Relaxed structures from a DFT study of these cases:
- Sb in place of one Ni atom 0.1 Å below the Ni/Si-terminated NiSi(010) surface; axes b < a < c
- Sb in place of one Ni atom 3.3 Å below the Ni/Si-terminated NiSi(010) surface; axes b < a < c
- Sb in place of one Ni atom 5.0 Å below the Ni/Si-terminated NiSi(010) surface; axes b < a < c

They can include metastable forms, forms that only their symmetry keeps from distorting, and reference structures, such as a clean host or a free molecule. Many lattices were held, and may come from another functional. Learned potentials proposed many of the starting structures, and made any amorphous part.

A slab (27 Ni, 1 Sb and 28 Si atoms), relaxed in rev-vdW-DF2 with the first 16 atoms held:
56
Lattice="7.6088 0 0 -0.6272 7.5829 0 0 0 23.6" pbc="T T F"
Ni 6.301 1.15 5.5
Ni 0.941 2.583 5.5
Si 3.208 2.787 5.5
Si 6.317 3.427 5.5
Ni 2.183 4.942 5.5
Ni 4.431 6.374 5.5
Si 6.699 6.578 5.5
Si 2.199 7.218 5.5
Si 4.782 0.365 7.181
Si 0.283 1.005 7.181
Ni 2.55 1.209 7.181
Ni 4.799 2.641 7.181
Si 0.664 4.156 7.181
Si 3.774 4.796 7.181
Ni 6.041 5 7.181
Ni 0.681 6.433 7.181
Si 3.191 2.791 8.837
Si 6.317 3.412 8.834
Si 6.687 6.583 8.839
Si 2.206 7.213 8.841
Ni 6.287 1.137 8.862
Ni 0.926 2.573 8.869
Ni 2.175 4.935 8.875
Ni 4.421 6.367 8.879
Si 4.78 0.367 10.549
Si 0.278 0.984 10.525
Ni 2.555 1.212 10.524
Ni 4.794 2.641 10.514
Si 0.646 4.153 10.525
Si 3.779 4.788 10.538
Ni 6.042 4.998 10.518
Ni 0.684 6.443 10.519
Ni 6.307 1.149 12.238
Ni 0.934 2.541 12.173
Si 3.192 2.8 12.203
Si 6.288 3.399 12.18
Ni 2.169 4.935 12.164
Ni 4.42 6.393 12.227
Si 6.69 6.596 12.176
Si 2.224 7.23 12.201
Si 0.605 4.084 13.814
Ni 6.022 5.014 13.754
Ni 0.705 6.39 13.776
Si 4.905 0.496 13.929
Si 0.293 0.89 13.911
Ni 2.589 1.18 13.936
Ni 4.723 2.758 13.925
Si 3.694 4.883 13.944
Ni 0.793 2.449 15.439
Ni 4.615 6.459 15.379
Si 2.423 7.095 15.427
Si 3.034 2.931 15.487
Si 6.313 3.47 15.516
Ni 1.898 4.928 15.491
Si -0.432 5.772 15.766
Sb 6.845 0.549 16.566

A slab (27 Ni, 1 Sb and 28 Si atoms), relaxed in rev-vdW-DF2 with the first 16 atoms held:
56
Lattice="7.6088 0 0 -0.6272 7.5829 0 0 0 23.6" pbc="T T F"
Ni 6.301 1.15 5.5
Ni 0.941 2.583 5.5
Si 3.208 2.787 5.5
Si 6.317 3.427 5.5
Ni 2.183 4.942 5.5
Ni 4.431 6.374 5.5
Si 6.699 6.578 5.5
Si 2.199 7.218 5.5
Si 4.782 0.365 7.181
Si 0.283 1.005 7.181
Ni 2.55 1.209 7.181
Ni 4.799 2.641 7.181
Si 0.664 4.156 7.181
Si 3.774 4.796 7.181
Ni 6.041 5 7.181
Ni 0.681 6.433 7.181
Si 3.194 2.787 8.842
Si 6.326 3.407 8.83
Si 6.684 6.589 8.831
Si 2.216 7.216 8.84
Ni 6.288 1.136 8.872
Ni 0.932 2.563 8.883
Ni 2.177 4.937 8.863
Ni 4.422 6.365 8.873
Si 0.272 0.976 10.543
Ni 2.554 1.194 10.541
Ni 4.799 2.644 10.511
Si 0.641 4.176 10.508
Si 3.778 4.789 10.533
Ni 6.054 5.004 10.491
Ni 0.685 6.446 10.494
Si 4.785 0.367 10.551
Ni 6.323 1.126 12.242
Ni 0.943 2.584 12.153
Si 3.191 2.757 12.19
Si 6.353 3.423 12.167
Ni 2.16 4.944 12.163
Ni 4.439 6.363 12.185
Si 6.701 6.533 12.221
Si 2.124 7.256 12.288
Si 0.567 0.941 13.748
Si 4.498 0.476 13.765
Ni 4.805 2.701 13.785
Si 3.801 4.816 13.774
Si 0.759 4.084 13.94
Ni 6.096 4.934 13.915
Ni 0.679 6.354 13.885
Ni 6.285 1.068 15.028
Ni 1.028 2.373 15.429
Si 3.243 2.694 15.4
Ni 4.304 6.479 15.354
Si 6.477 3.236 15.492
Ni 2.35 4.812 15.475
Si 6.595 6.684 15.488
Sb 1.849 7.393 16.068
Si 4.73 4.562 16.437

A slab (27 Ni, 1 Sb and 28 Si atoms), relaxed in rev-vdW-DF2 with the first 16 atoms held:
56
Lattice="7.6088 0 0 -0.6272 7.5829 0 0 0 23.6" pbc="T T F"
Ni 6.301 1.15 5.5
Ni 0.941 2.583 5.5
Si 3.208 2.787 5.5
Si 6.317 3.427 5.5
Ni 2.183 4.942 5.5
Ni 4.431 6.374 5.5
Si 6.699 6.578 5.5
Si 2.199 7.218 5.5
Si 4.782 0.365 7.181
Si 0.283 1.005 7.181
Ni 2.55 1.209 7.181
Ni 4.799 2.641 7.181
Si 0.664 4.156 7.181
Si 3.774 4.796 7.181
Ni 6.041 5 7.181
Ni 0.681 6.433 7.181
Si 3.189 2.785 8.841
Si 6.332 3.408 8.82
Si 6.687 6.588 8.835
Si 2.206 7.216 8.848
Ni 6.293 1.139 8.862
Ni 0.933 2.564 8.877
Ni 2.175 4.939 8.867
Ni 4.419 6.364 8.874
Si 4.784 0.369 10.531
Si 0.287 0.978 10.527
Ni 4.8 2.647 10.493
Si 0.642 4.178 10.505
Si 3.766 4.765 10.537
Ni 6.035 4.998 10.474
Ni 0.684 6.446 10.517
Ni 2.561 1.196 10.567
Ni 0.946 2.588 12.135
Ni 6.324 1.159 12.191
Si 3.218 2.719 12.242
Si 6.332 3.45 12.171
Ni 2.179 4.918 12.183
Ni 4.411 6.349 12.168
Si 6.653 6.553 12.176
Si 2.171 7.235 12.289
Si 4.666 0.488 13.725
Si 0.509 0.967 13.752
Ni 4.853 2.709 13.844
Ni 0.639 6.379 13.805
Si 0.7 4.1 13.863
Si 3.806 4.736 13.855
Ni 6.093 4.983 13.892
Ni 6.346 1.12 15.152
Si 2.181 7.311 15.198
Ni 4.324 6.452 15.279
Ni 0.952 2.466 15.37
Ni 2.183 4.928 15.359
Si 6.476 3.337 15.528
Si 6.707 6.726 15.543
Sb 3.373 2.589 16.017
Si 5.51 5.112 16.719

A slab (27 Ni, 1 Sb and 28 Si atoms), relaxed in rev-vdW-DF2 with the first 16 atoms held:
56
Lattice="7.6088 0 0 -0.6272 7.5829 0 0 0 23.6" pbc="T T F"
Ni 6.301 1.15 5.5
Ni 0.941 2.583 5.5
Si 3.208 2.787 5.5
Si 6.317 3.427 5.5
Ni 2.183 4.942 5.5
Ni 4.431 6.374 5.5
Si 6.699 6.578 5.5
Si 2.199 7.218 5.5
Si 4.782 0.365 7.181
Si 0.283 1.005 7.181
Ni 2.55 1.209 7.181
Ni 4.799 2.641 7.181
Si 0.664 4.156 7.181
Si 3.774 4.796 7.181
Ni 6.041 5 7.181
Ni 0.681 6.433 7.181
Si 6.692 6.546 8.844
Ni 6.268 1.138 8.856
Ni 0.922 2.562 8.877
Si 3.184 2.776 8.858
Si 6.3 3.428 8.853
Ni 2.192 4.95 8.876
Ni 4.419 6.366 8.897
Si 2.212 7.225 8.862
Si 0.242 0.87 10.445
Si 0.585 4.272 10.387
Ni 4.804 2.62 10.502
Si 4.808 0.335 10.607
Ni 2.571 1.187 10.597
Si 3.741 4.796 10.589
Ni 6.019 5.037 10.568
Ni 0.72 6.471 10.618
Ni 6.333 1.164 12.312
Si 3.486 2.751 12.328
Si 5.949 3.542 12.318
Ni 2.213 4.928 12.305
Ni 4.461 6.358 12.305
Si 6.733 6.6 12.343
Si 2.252 7.212 12.338
Sb 0.913 2.617 12.396
Si 4.873 0.335 14.038
Ni 0.725 6.479 14.027
Ni 2.617 1.169 14.086
Si 3.737 4.826 14.058
Ni 6.015 5.012 14.053
Ni 4.79 2.629 14.156
Si 0.266 0.841 14.323
Si 0.566 4.32 14.408
Ni 4.411 6.351 15.64
Ni 6.231 1.065 15.734
Ni 0.913 2.536 15.703
Ni 2.233 4.955 15.724
Si 3.16 2.863 15.768
Si 6.337 3.37 15.811
Si 2.31 7.223 15.785
Si 6.682 6.502 15.888

A slab (27 Ni, 1 Sb and 28 Si atoms), relaxed in rev-vdW-DF2 with the first 16 atoms held:
56
Lattice="7.6088 0 0 -0.6272 7.5829 0 0 0 23.6" pbc="T T F"
Ni 6.301 1.15 5.5
Ni 0.941 2.583 5.5
Si 3.208 2.787 5.5
Si 6.317 3.427 5.5
Ni 2.183 4.942 5.5
Ni 4.431 6.374 5.5
Si 6.699 6.578 5.5
Si 2.199 7.218 5.5
Si 4.782 0.365 7.181
Si 0.283 1.005 7.181
Ni 2.55 1.209 7.181
Ni 4.799 2.641 7.181
Si 0.664 4.156 7.181
Si 3.774 4.796 7.181
Ni 6.041 5 7.181
Ni 0.681 6.433 7.181
Si 3.181 2.785 8.824
Si 6.317 3.419 8.831
Ni 4.443 6.359 8.847
Si 2.21 7.182 8.826
Ni 6.3 1.139 8.877
Ni 0.915 2.575 8.908
Ni 2.165 4.919 8.872
Si 6.708 6.598 8.853
Si 4.759 0.337 10.511
Ni 2.549 1.184 10.478
Ni 4.779 2.609 10.498
Si 3.832 4.76 10.473
Ni 6.065 5.027 10.518
Ni 0.673 6.451 10.543
Si 0.282 1.061 10.602
Si 0.642 4.126 10.585
Ni 2.264 4.982 12.046
Si 3.055 2.71 12.144
Si 6.239 3.385 12.142
Ni 6.279 1.117 12.226
Ni 4.406 6.376 12.187
Si 6.68 6.6 12.248
Si 2.139 7.279 12.241
Sb 0.76 3.992 13.698
Ni 4.736 2.61 13.765
Si 3.748 4.752 13.845
Si 4.736 0.338 13.88
Ni 6 4.945 13.937
Si 0.244 1.054 13.992
Ni 2.554 1.222 14.031
Ni 0.638 6.531 13.962
Ni 4.334 6.297 15.406
Ni 6.189 1.104 15.475
Si 3.316 2.893 15.642
Ni 2.22 4.914 15.624
Si 6.537 6.626 15.594
Ni 0.897 2.608 15.681
Si 5.953 3.338 15.729
Si 2.291 7.193 15.651
Si 0.174 4.864 16.565

A slab (27 Ni, 1 Sb and 28 Si atoms), relaxed in rev-vdW-DF2 with the first 16 atoms held:
56
Lattice="7.6088 0 0 -0.6272 7.5829 0 0 0 23.6" pbc="T T F"
Ni 6.301 1.15 5.5
Ni 0.941 2.583 5.5
Si 3.208 2.787 5.5
Si 6.317 3.427 5.5
Ni 2.183 4.942 5.5
Ni 4.431 6.374 5.5
Si 6.699 6.578 5.5
Si 2.199 7.218 5.5
Si 4.782 0.365 7.181
Si 0.283 1.005 7.181
Ni 2.55 1.209 7.181
Ni 4.799 2.641 7.181
Si 0.664 4.156 7.181
Si 3.774 4.796 7.181
Ni 6.041 5 7.181
Ni 0.681 6.433 7.181
Si 2.278 7.068 8.678
Ni 6.272 1.156 8.843
Si 3.219 2.9 8.754
Ni 0.89 2.587 8.915
Si 6.264 3.449 8.91
Ni 4.449 6.312 8.902
Si 6.718 6.546 8.888
Ni 2.123 4.882 8.974
Si 0.582 4.134 10.648
Si 3.742 4.745 10.649
Ni 6.006 4.99 10.646
Ni 0.618 6.42 10.638
Si 5.127 0.213 10.653
Si -0.014 0.997 10.65
Sb 2.553 1.135 10.678
Ni 4.755 2.601 10.654
Ni 2.129 4.886 12.324
Ni 0.909 2.585 12.367
Si 6.263 3.439 12.38
Ni 4.453 6.309 12.395
Si 6.721 6.542 12.397
Ni 6.277 1.154 12.465
Si 3.249 2.923 12.579
Si 2.287 7.063 12.663
Si 4.813 0.359 14.148
Si 0.311 1.006 14.114
Ni 2.579 1.211 14.138
Si 0.667 4.146 14.103
Ni 6.057 4.975 14.096
Ni 0.64 6.42 14.117
Ni 4.815 2.657 14.173
Si 3.782 4.842 14.156
Ni 6.315 1.12 15.678
Ni 0.931 2.561 15.669
Ni 2.146 4.914 15.68
Ni 4.397 6.363 15.72
Si 3.183 2.864 15.816
Si 6.423 3.41 15.779
Si 6.658 6.621 15.789
Si 2.239 7.194 15.811
